First-principles data

CuTaO<sub>3</sub> (space group No. 12)
functional: the RPA on a reaction (on r2SCAN's orbitals, with some energies from r2SCAN)
remark: from its rivals
average discharge voltage to a 0.05 V cutoff vs. Li metal (RPA): 1.09 V

WC-type ZrSe (space group No. 187)
functional: the RPA on a reaction (on r2SCAN's orbitals)
average discharge voltage to a 0.05 V cutoff vs. Li metal (RPA): 0.62 V

ordered Zr<sub>0.5</sub>Ti<sub>0.5</sub>Se<sub>2</sub> (space group No. 10)
functional: the RPA on a reaction (on r2SCAN's orbitals, with some energies from r2SCAN+rVV10)
remark: from its rivals
average discharge voltage to a 0.05 V cutoff vs. Li metal (RPA): 1.17 V

wolframite-type scandium orthotantalate
functional: the RPA on a reaction (on r2SCAN's orbitals)
average discharge voltage to a 0.05 V cutoff vs. Li metal (RPA): 0.94 V